Relaxed structures from a DFT study of a free-standing 0.43 nm diameter [0001] nanowire of WC (P-6m2); 4 atoms per repeat

They can include metastable forms, forms that only their symmetry keeps from distorting, and reference structures, such as a clean host or a free molecule. Many lattices were held, and may come from another functional.

A wire (2 C and 2 W atoms), relaxed in PBEsol:
4
Lattice="2.8405 0 0 0 14.7 0 0 -7.35 12.7306" pbc="T F F"
W 0 4.203 5.742
C 1.42 5.457 5.825
C 1.42 2.559 6.299
W 0 2.481 7.595

A wire (2 C and 2 W atoms), relaxed in r2SCAN:
4
Lattice="2.8405 0 0 0 14.7 0 0 -7.35 12.7306" pbc="T F F"
W 0 4.239 5.798
C 1.42 5.484 5.759
C 1.421 2.547 6.303
W 0 2.43 7.601

A wire (2 C and 2 W atoms, spin-polarized), relaxed in r2SCAN:
4
Lattice="2.8405 0 0 0 14.7 0 0 -7.35 12.7306" pbc="T F F"
C 1.42 5.55 5.552
W 0 4.274 5.765
C 1.42 2.876 6.596
W 0 2 7.549
